Si-site Ge near the boundary between SiO2 and polar-face 4H-SiC, site bound to 4 C in 4H-SiC, 1.4 Å from interface 2, where its (000-1) carbon face meets SiO2 by HSE06 (remark: one site in one model; shallow levels aren't counted) -> q (stable for all EF in the 4H-SiC gap) 0.00 e